compound; case; theory; remark; κ_lat(300 K) at a defect concentration of 1×10¹⁷ cm⁻³ [W/(m K)]; κ_lat(300 K) at a defect concentration of 1×10¹⁸ cm⁻³ [W/(m K)]; 300 K lattice thermal conductivity at a defect density of 1E19 cm-3 [W/(m K)]; κ_latt(300 K) at a defect concentration of 1×10²⁰ cm⁻³ [W/(m K)]; κL at 300 K with 1 × 10²¹ defects/cm³ [W/(m K)]
beta-silicon carbide; Be incorporated on the Si sublattice (Be_Si), charge state -1, 1 unpaired electron, free-carrier scattering neglected; r2SCAN + T-matrix and Boltzmann transport; "this method missed its lab check on dopants that give free carriers; the defect's scattering is probably a little low; leaves out scattering by the defect's spin or reorientation; may not be converged in the phonon mesh"; 504; 499; 455; 290; 122